Calculated properties

3C-SiC in F-43m, cubic, boron on the silicon site / r2SCAN with HSE06 band edges + a polaron self-interaction correction (remark: may be too deep; this method missed its lab check) / transition level above valence band (0/-1) 0.47 eV / transition level below conduction band (0/-1) 1.76 eV; vs experiment: SiC (3C, F-43m): defect level above the valence band 730 meV (for B, acceptor, approximate), defect level above the valence band 0.3 eV (for B, acceptor, shallow boron level)
fluorite CaF2, oxygen on the fluorine site, net spin 0 μB at charge +1 and 1 μB at charge 0 / hybrid DFT (HSE06) / transition level above valence band (+1/0) 2.19 eV / transition level below conduction band (+1/0) 7.26 eV
zeta-Nb2O5, selenium on the oxygen site, on the 8f site with 2 Nb neighbours at a mean 1.94 Å / G0W0@r2SCAN + r2SCAN relaxation energies (remark: a charge may not be stable; the host's gap is unsure; not converged with the cell's size; not checked against measurements) / transition level above valence band (+5/+4) 2.08 eV
InP, phosphorus self-interstitial, net spin 0 μB at charge +1 and 1 μB at charge 0 / HISS (remark: this method missed its lab check) / transition level above valence band (+1/0) 1.08 eV / transition level below conduction band (+1/0) 0.65 eV
Al4Sb3As in P-43m, cubic, copper on the aluminum site, an ordered alloy / DD-RSH-CAM (remark: spin-orbit coupling matters here, and is left out; less sure for a partly filled d or f shell; this method missed its lab check) / transition level above valence band (0/-1) 0.36 eV / transition level below conduction band (0/-1) 1.12 eV / transition level above valence band (-1/-2) 0.84 eV / transition level below conduction band (-1/-2) 0.63 eV
galena (PbS) in Fm-3m, interstitial Si / HSE06 + a hydrogenic model with r2SCAN's band mass (remark: a lower state may be missing; spin-orbit coupling matters here, and is left out; this method missed its lab check) / transition level above valence band (+2/+1) 0.80 eV / transition level below conduction band (+2/+1) 0.00 eV / transition level above valence band (+1/0) 0.80 eV / transition level below conduction band (+1/0) 0.00 eV
an extra Ga atom in amorphous Al3O3N, mean over cells' lowest sites / PBEsol on r2SCAN geometries (remark: not checked against measurements; a learned potential made the glass) / transition level above valence band (+3/+1) 1.19 eV
GaN, complex of the gallium self-interstitial and phosphorus on the nitrogen site, net spin 0 μB at charge +3 and 1 μB at charge +2, in a metastable form at charge +3 / HISS (remark: one charge is never the lowest (negative U); this method missed its lab check) / transition level above valence band (+3/+2) 2.20 eV / transition level below conduction band (+3/+2) 1.86 eV
YAl3N4 in Cm, monoclinic, gold on the yttrium site, an ordered alloy / r2SCAN with HSE06 band edges (remark: spin-orbit coupling matters here, and is left out; less sure for a partly filled d or f shell; the host's gap may be too narrow) / transition level above valence band (0/-1) 1.75 eV / transition level below conduction band (0/-1) 1.96 eV / transition level above valence band (-1/-2) 2.53 eV / transition level below conduction band (-1/-2) 1.18 eV
InAl3As4 in P-43m, cubic, titanium on the indium site, an ordered alloy / G0W0@r2SCAN + r2SCAN relaxation energies (remark: less sure for a partly filled d or f shell; not converged with the cell's size; not checked against measurements) / transition level above valence band (+1/0) 1.13 eV
HfSiO4 in I41/amd, Se on O's site / G0W0@r2SCAN + r2SCAN relaxation energies (remark: the host's gap may be too narrow; not converged with the cell's size; not checked against measurements) / transition level above valence band (+1/0) 2.53 eV
Dy2O3 in Ia-3, Ag on Dy's site, on the 8a site with 6 O neighbours at a mean 2.28 Å / DD-RSH-CAM (remark: less sure for a partly filled d or f shell; a charge may not be stable; the host's gap may be too wide) / transition level above valence band (+2/+1) 1.63 eV / transition level below conduction band (+2/+1) 5.10 eV / transition level above valence band (+1/0) 1.76 eV / transition level below conduction band (+1/0) 4.97 eV
ScAl7N8 in Cm, monoclinic, lithium on the scandium site, an ordered alloy / DD-RSH-CAM (remark: the carriers may be the host's own; a charge may not be stable) / transition level above valence band (+4/+3) 0.41 eV / transition level below conduction band (+4/+3) 5.59 eV / transition level above valence band (+3/+1) 0.92 eV / transition level below conduction band (+3/+1) 5.09 eV / transition level above valence band (+1/0) 1.36 eV / transition level below conduction band (+1/0) 4.65 eV
monoclinic HfO2 in P21/c, S on O's site next to a vacancy of O, on the O site with 3 Hf neighbours at a mean 2.08 Å and the O site with 3 Hf neighbours at a mean 2.08 Å, net spin 1 μB at charge +3 and 0 μB at charge +2, in a metastable form at charge +3 / DD-r2SCAN (remark: it has rearranged away from the named sites; one charge is never the lowest (negative U)) / transition level above valence band (+3/+2) 1.14 eV / transition level below conduction band (+3/+2) 5.44 eV
diamond-cubic Ge in Fd-3m, Nb on Ge's site / hybrid DFT (HSE06) (remark: an unsure finite-size correction; spin-orbit coupling matters here, and is left out; less sure for a partly filled d or f shell; this method missed its lab check) / transition level above valence band (0/-1) 0.17 eV / transition level below conduction band (0/-1) 0.59 eV
Si_i (within the layer) in free-standing single-layer WSi2N4 / hybrid DFT (HSE06) (remark: the same atoms are lower as another defect; such values missed their lab check) / transition level above valence band (+1/0) 0.64 eV / transition level below conduction band (+1/0) 2.00 eV / transition level relative to the vacuum level (+1/0) -4.84 eV / transition level above valence band (0/-1) 2.46 eV / transition level below conduction band (0/-1) 0.18 eV / transition level relative to the vacuum level (0/-1) -3.02 eV
GaAl3P4 in P-43m, cubic, nitrogen in an interstitial position, an ordered alloy / hybrid DFT (HSE06) (remark: a lower state may be missing; a charge may not be stable; this method missed its lab check) / transition level above valence band (+2/+1) 0.09 eV / transition level below conduction band (+2/+1) 2.22 eV
C in Fd-3m, cubic, complex of silicon on a lattice site and beryllium on a lattice site, in its lowest form at each charge / DD-r2SCAN (remark: the pair may not be bound) / transition level above valence band (-1/-2) 4.63 eV / pressure coefficient of the transition level's height above the valence band (-1/-2) 8 meV/GPa / pressure coefficient of the transition level's depth below the conduction band (-1/-2) -2 meV/GPa
hexagonal La2O3 in P-3m1, Hf on La's site next to a vacancy of O, in its lowest form at each charge / DD-r2SCAN (remark: its two charges lie on unlike sites or axes; not checked against measurements) / transition level above valence band (+2/+1) 4.80 eV / pressure coefficient of the transition level's height above the valence band (+2/+1) 31 meV/GPa / pressure coefficient of the transition level's depth below the conduction band (+2/+1) -27 meV/GPa
Ga3AlP4 in P-43m, F on P's site, an ordered alloy / G0W0@r2SCAN + r2SCAN relaxation energies (remark: not converged with the cell's size; not checked against measurements) / transition level above valence band (+2/0) 1.07 eV
Ge4Se3S in P-1, triclinic, tin on the selenium site, an ordered alloy, on the 2i site with 3 Ge neighbours at a mean 2.57 Å / G0W0@r2SCAN + r2SCAN+rVV10 relaxation energies (remark: a charge may not be stable; a lower state may be missing; not converged with the cell's size; not checked against measurements) / transition level above valence band (0/-1) 0.88 eV / transition level above valence band (-1/-2) 0.99 eV
Zn interstitial in amorphous SiBCN with an H content of 8%, mean over cells' lowest sites / DD-PBE0 on r2SCAN geometries (remark: not checked against measurements; the glass is a bond-switching model; the guest binds to a flaw of the glass in some cells; charge or spin leaves the guest in some cells; a charge between them is left out, as it didn't stay on the guest) / transition level above valence band (+2/0) 1.22 eV
Al2SbAs in P-4m2, tetragonal, niobium on the aluminum site, an ordered alloy / DD-RSH-CAM (remark: spin-orbit coupling matters here, and is left out; less sure for a partly filled d or f shell) / transition level above valence band (+1/0) 0.27 eV / transition level below conduction band (+1/0) 1.15 eV
zincblende GeSi in F-43m, cubic, sodium on the germanium site / hybrid DFT (HSE06) / transition level above valence band (+1/0) 0.24 eV / transition level below conduction band (+1/0) 0.85 eV
Mo-site Fe next to a S-site O in an unsupported 2H-MoS2 monolayer / r2SCAN+rVV10 with spin–orbit coupling (remark: such values missed their lab check) / transition level above valence band (-1/-2) 2.18 eV / transition level below conduction band (-1/-2) -0.45 eV / transition level relative to the vacuum level (-1/-2) -3.95 eV
an extra Rh atom in amorphous GeSe2, mean over cells' lowest sites / DD-PBE0 on r2SCAN geometries (remark: not checked against measurements; a learned potential made the glass; the guest binds to a flaw of the glass in some cells; an electronic state is unsure) / transition level above valence band (+1/0) 1.04 eV / transition level above valence band (0/-1) 1.17 eV
beta-Si3N4, complex of the nitrogen vacancy and boron on the silicon site, on the N site with 3 Si neighbours at a mean 1.73 Å, net spin 0 μB at charge +2 and 1 μB at charge +1 / HISS (remark: one charge is never the lowest (negative U); this method missed its lab check) / transition level above valence band (+2/+1) 2.16 eV / transition level below conduction band (+2/+1) 4.47 eV
GaAlSb2 in P-4m2, tetragonal, tantalum on the aluminum site, an ordered alloy / r2SCAN+rVV10 with HSE06 band edges (remark: spin-orbit coupling matters here, and is left out; less sure for a partly filled d or f shell) / transition level above valence band (+1/0) 0.29 eV / transition level below conduction band (+1/0) 0.80 eV
paraguanajuatite (Bi2Se3), germanium on the bismuth site / r2SCAN+rVV10 with HSE06 band edges (remark: spin-orbit coupling matters here, and is left out; this method missed its lab check) / transition level above valence band (+1/-1) 0.24 eV / transition level below conduction band (+1/-1) 0.57 eV
ferroelectric LiTaO3 in R3c, rhombohedral, silver in an interstitial position / hybrid DFT (HSE06) (remark: a lower state may be missing; a less sure level; may be too deep; less sure for a partly filled d or f shell; the host's gap is unsure; the guest may have taken a host atom's site; this method missed its lab check) / transition level above valence band (+1/0) 5.10 eV / transition level below conduction band (+1/0) 0.33 eV
HfZrO4 in P-1, Pd on Hf's site, an ordered alloy / hybrid DFT (HSE06) (remark: less sure for a partly filled d or f shell; a charge may not be stable; the host's gap may be too narrow) / transition level above valence band (0/-1) 2.29 eV / transition level below conduction band (0/-1) 3.16 eV / transition level above valence band (-1/-2) 2.40 eV / transition level below conduction band (-1/-2) 3.05 eV
alpha-Al2O3 in R-3c, La on Al's site next to Si on Al's site, in its lowest form at each charge / hybrid DFT (HSE06) (remark: its two charges lie on unlike sites or axes; not checked against measurements) / transition level above valence band (+1/-1) 6.94 eV / pressure coefficient of the transition level's height above the valence band (+1/-1) 42 meV/GPa / pressure coefficient of the transition level's depth below the conduction band (+1/-1) 9 meV/GPa